PBEsol gives Fe2NiB [I-4] (uniaxially strained by +3% along [100]) a density of electronic states g(E) within roughly 0.4 eV on either side of the Fermi level of 0.922 states/eV per atom, a DOS spin polarization near EF of -17.96 %, a maximum local spin moment of 1.895 μB, an E(ε) − E(0) of 2.430 meV per atom and a uniaxial stress (+ tensile, − compressive) of 3.173 GPa.
HSEsol gives PtAg [Pmmn] a density of electronic states g(E) within roughly 0.4 eV on either side of the Fermi level of 0.317 states/eV per atom.
optPBE-vdW predicts that Pd5Si2 [C2/c] has a density of electronic states g(E) within roughly 0.4 eV on either side of the Fermi level of 0.338 states/eV per atom.
rSCAN gives HfMo3W2N6 [P3m1] a density of electronic states g(E) within roughly 0.4 eV on either side of the Fermi level of 0.383 states/eV per atom.
TPSS predicts that Cr2CN [P-6m2] has a density of electronic states g(E) within roughly 0.4 eV on either side of the Fermi level of 0.515 states/eV per atom.
SCAN predicts that BaSrCa2Zn4Si4 [C2/m] (remark: doubtful) has a density of electronic states g(E) within roughly 0.4 eV on either side of the Fermi level of 0.217 states/eV per atom.
PBEsol gives CaV2O4 [Pnma] (remark: doubtful: the average over energy may be far from the value at the Fermi level itself, and can even change the other way) a density of electronic states g(E) within roughly 0.4 eV on either side of the Fermi level of 0.557 states/eV per atom.
OFR2 predicts that HfVSn2S8 [P3m1] (non-spin-polarized) has a density of electronic states g(E) within roughly 0.4 eV on either side of the Fermi level of 0.358 states/eV per atom.
r2SCAN gives ScCrB4 [Cmmm] a density of electronic states g(E) within roughly 0.4 eV on either side of the Fermi level of 0.214 states/eV per atom.
r2SCAN gives Sc5Ga3 [P63/mcm] (with the lattice vectors of Sc5Pb3) a density of electronic states g(E) within roughly 0.4 eV on either side of the Fermi level of 0.971 states/eV per atom.
PBEsol predicts that Fe5Co4Si3 [Imm2] has a density of electronic states g(E) within roughly 0.4 eV on either side of the Fermi level of 0.631 states/eV per atom, a DOS spin polarization near EF of -20.93 % and a maximum local spin moment of 2.693 μB.
PBEsol predicts that WSiO4 [Pmmm] (Pmm2 site ordering, fraction of unlike pairs = 50%) has a density of electronic states g(E) within roughly 0.4 eV on either side of the Fermi level of 0.365 states/eV per atom.
LDA predicts that ZrPtGe [Pnma] (+1% biaxial strain parallel to (001)) has a density of electronic states g(E) within roughly 0.4 eV on either side of the Fermi level of 0.319 states/eV per atom.
PBEsol gives RuPd2NiSi4 [Pm] a density of electronic states g(E) within roughly 0.4 eV on either side of the Fermi level of 0.267 states/eV per atom.
PBEsol predicts that Zr2TeSe [Amm2] has a density of electronic states g(E) within roughly 0.4 eV on either side of the Fermi level of 0.407 states/eV per atom and a total-energy difference E − E(ordered Pmc21) of -48.88 meV per atom.
PBEsol+SOC gives Mg5Co6Al [Immm] a density of electronic states g(E) within roughly 0.4 eV on either side of the Fermi level of 0.973 states/eV per atom and a largest magnitude of the atomic orbital moment μL of 0.075 μB.
r2SCAN gives BaRuPtO6 [P-31m] a density of electronic states g(E) within roughly 0.4 eV on either side of the Fermi level of 0.601 states/eV per atom and a total-energy difference E − E(ordered P312) of 36.65 meV per atom.
LDA gives Nb2MoAl12 [Cm] a density of electronic states g(E) within roughly 0.4 eV on either side of the Fermi level of 0.458 states/eV per atom.
PBEsol predicts that Ru3Ir2Co7 [P3m1] has a density of electronic states g(E) within roughly 0.4 eV on either side of the Fermi level of 1.132 states/eV per atom, a DOS spin polarization near EF of -10.52 % and a maximum local spin moment of 1.766 μB.
PBEsol predicts that Sc5SiSe4S [C2/m] (-2% biaxial strain parallel to (001)) has a density of electronic states g(E) within roughly 0.4 eV on either side of the Fermi level of 0.225 states/eV per atom, an E(ε) − E(0) of 9.600 meV per atom and an average in-plane stress (σxx + σyy)/2 (tensile > 0) of -3.758 GPa.
AM05 gives Pd12AuPb3 [P4/mmm] a density of electronic states g(E) within roughly 0.4 eV on either side of the Fermi level of 0.768 states/eV per atom.
r2SCAN predicts that TcPdO4 [P21/c] (remark: doubtful: a missing or small moment may come from starting with too little spin, or none) has a density of electronic states g(E) within roughly 0.4 eV on either side of the Fermi level of 0.494 states/eV per atom.
r²SCAN+D4 predicts that In5SbTe9 [P31m] has a density of electronic states g(E) within roughly 0.4 eV on either side of the Fermi level of 0.225 states/eV per atom.
OFR2 gives Ag2CdSnSe2Te2 [Ama2] a density of electronic states g(E) within roughly 0.4 eV on either side of the Fermi level of 0.377 states/eV per atom.